Computed values

CoCu7 (P21/m), (010) surface, 3.7 Å film by r2SCAN -> density of states within about 0.2 eV of the Fermi level 0.334 states/eV per atom
Ag3Al (C2/m), (100) surface, 10.0 Å film by LDA -> density of states within about 0.2 eV of the Fermi level 0.293 states/eV per atom
monoclinic O2 Ru1 (C2/m) by LDA -> density of states within about 0.2 eV of the Fermi level 0.561 states/eV per atom
hexagonal Al2 Ir1 Mg4 Pt1 (11-20) (P-6m2), 6.5 Å thick film by r2SCAN (remark: doubtful) -> density of states within about 0.2 eV of the Fermi level 0.497 states/eV per atom
Heusler TiPd2Sn (110), 4.5 Å thick film by TM -> density of states within about 0.2 eV of the Fermi level 1.001 states/eV per atom
tetragonal Fe2 Si1 (P4/mmm) by r2SCAN -> density of states within about 0.2 eV of the Fermi level 0.488 states/eV per atom, spin polarisation near the Fermi level -45.49 %, largest spin moment on one atom 2.785 μB
Mg3Pd4Al2 (P-3m1), (0001) surface, 8.4 Å film by r2SCAN -> density of states within about 0.2 eV of the Fermi level 0.317 states/eV per atom
As2 La1 Zn2, (10-11)-cut slab, ~10 Å thick, indexed on the ordered crystal's axes, outermost Zn replaced by Mg by HSE06 -> density of states within about 0.2 eV of the Fermi level 0.359 states/eV per atom
rhombohedral Ba1 Li2 Mg2 Si2 (10-10) (R-3m), 6.5 Å thick film by BLYP -> density of states within about 0.2 eV of the Fermi level 0.326 states/eV per atom
rhombohedral Al1 Cu2 Ni1 (11-20) (R3m), 7.9 Å thick film by LDA -> density of states within about 0.2 eV of the Fermi level 0.491 states/eV per atom
tetragonal Cu4 La5 Zn1 (110) (P4/mmm), 7.6 Å thick film by HSE06 -> density of states within about 0.2 eV of the Fermi level 0.803 states/eV per atom
cubic N1 Ni8 (111) (Fm-3m), 4.1 Å thick film by optPBE-vdW -> density of states within about 0.2 eV of the Fermi level 1.713 states/eV per atom
Y4Ga2N (I4/mmm), (001) surface, 14.8 Å film by LDA -> density of states within about 0.2 eV of the Fermi level 0.507 states/eV per atom
NiAu2Sn4 (C2/m), (001) surface, 17.3 Å film by HSE06 -> density of states within about 0.2 eV of the Fermi level 0.337 states/eV per atom
monoclinic P4 V1 (001) (C2/c), 8.1 Å thick film by r²SCAN+rVV10 -> density of states within about 0.2 eV of the Fermi level 0.535 states/eV per atom
rhombohedral Bi3 Se4 (R-3m) by r²SCAN+rVV10 -> density of states within about 0.2 eV of the Fermi level 0.379 states/eV per atom
tetragonal Pt3 Rh1 (100) (I4/mmm), 3.9 Å thick film by HSE06 (remark: doubtful) -> density of states within about 0.2 eV of the Fermi level 0.646 states/eV per atom
monoclinic Al2 Ga2 Mn3 (C2/m) by HSE06 -> density of states within about 0.2 eV of the Fermi level 0.364 states/eV per atom, spin polarisation near the Fermi level -38.43 %, largest spin moment on one atom 3.626 μB
La4 Sc1, (110)-cut slab, roughly 8 Å in thickness, a {100} face of the cubic parent, outermost lanthanum substituted with yttrium by HISS -> density of states within about 0.2 eV of the Fermi level 1.516 states/eV per atom
monoclinic Co4 Ga3 Hf2 (110) (C2/m), 11.1 Å thick film by WC -> density of states within about 0.2 eV of the Fermi level 0.768 states/eV per atom, spin polarisation near the Fermi level -16.23 %, largest spin moment on one atom 0.641 μB
CeSn (P63/mmc), (10-10) surface, 7.5 Å film by BEEF-vdW -> density of states within about 0.2 eV of the Fermi level 4.503 states/eV per atom
monoclinic Pd5 Se1 (C2/m) by PBEsol -> density of states within about 0.2 eV of the Fermi level 0.739 states/eV per atom, shear modulus (Hill average) 42.99 GPa, Young's modulus (Hill average) 119.3 GPa, Poisson's ratio (Hill average) 0.388, longitudinal speed of sound in a polycrystal 4.553 km/s, transverse speed of sound in a polycrystal 1.948 km/s
tetragonal Cr1 Ru2 Zn1 (P4/mmm) by LDA -> density of states within about 0.2 eV of the Fermi level 0.939 states/eV per atom, mean Fermi velocity 2.907 10⁵ m/s
RuNi4Al5 (P4/mmm), (110) surface, 8.3 Å film by HSE06 -> density of states within about 0.2 eV of the Fermi level 0.424 states/eV per atom
orthorhombic Ga2 Nb3 Ti1 (010) (Cmmm), 13.0 Å thick film by vdW-DF2 -> density of states within about 0.2 eV of the Fermi level 1.002 states/eV per atom
MgAgBi (F-43m), (110) surface, 7.0 Å film by r²SCAN+SOC (remark: doubtful) -> density of states within about 0.2 eV of the Fermi level 0.143 states/eV per atom
Heusler Co2MnGa (Fm-3m) by vdW-DF-cx -> density of states within about 0.2 eV of the Fermi level 0.571 states/eV per atom, mean Fermi velocity 1.970 10⁵ m/s, spin polarisation near the Fermi level 76.13 %, largest spin moment on one atom 2.580 μB; vs experimental value: ordered moment 3 μB (L21, for Mn)
orthorhombic Ni3 P1 (Cmcm) by PBEsol -> density of states within about 0.2 eV of the Fermi level 0.431 states/eV per atom
L21 ErCu2In (110), 9.2 Å thick film by PBEsol -> density of states within about 0.2 eV of the Fermi level 2.281 states/eV per atom, spin polarisation near the Fermi level -75.36 %, largest spin moment on one atom 2.548 μB
tetragonal Ge1 Ta1 Ti2 (110) (P4/mmm), 7.0 Å thick film by PBEsol -> density of states within about 0.2 eV of the Fermi level 0.973 states/eV per atom
trigonal Au1 Co1 In3 (11-20) (P3m1), 4.5 Å thick film by HISS -> density of states within about 0.2 eV of the Fermi level 0.353 states/eV per atom
Ti3Nb2C4 (C2/m), (001) surface, 19.6 Å film by N12 -> density of states within about 0.2 eV of the Fermi level 0.502 states/eV per atom